First-principles data

compound  method  remark  adatom adsorption energy E_ads (gas-phase atom as zero, negative if bound) [eV]
individual Mo adatom on the Ru(0001) slab with all fcc sites occupied by H atoms  r2SCAN+rVV10  this method missed its lab check on metal adatoms; the adatom is metastable, as it's lower once it enters or rearranges the surface  -2.726
a single W adatom on Cu(110)  DFT (PBEsol)  the same calculation in r2SCAN+rVV10 missed its lab check on metal adatoms; the adatom is metastable, as it's lower once it enters or rearranges the surface; functionals disagree on its spin  -4.842
lone Ru atom adsorbed on Mo(110) with both in-plane lattice constants expanded by 1.5%  RPBE  the same calculation in r2SCAN+rVV10 missed its lab check on metal adatoms  -5.798
a single Cu adatom on Ta(110) with Co in a quarter of its top layer  r2SCAN+rVV10  this method missed its lab check on metal adatoms; the slab's magnetism may be an artefact; the added element's arrangement is assumed  -4.025
isolated Cu atom on W(110) with a (2×1) O superstructure (1/2 ML, triply coordinated hollow sites)  RPBE  the same calculation in r2SCAN+rVV10 missed its lab check on metal adatoms  -2.325
one Cu atom coadsorbed with 0.25 monolayer of N on Rh(111)  r2SCAN+rVV10  this method missed its lab check on metal adatoms; the slab's magnetism may be an artefact; the added element's arrangement is assumed  -3.296
Ir self-adatom on Ir(111) with 25 at.% Ga in the outermost layer  RPBE  the same calculation in r2SCAN+rVV10 missed its lab check on metal adatoms; the added element's arrangement is assumed  -4.899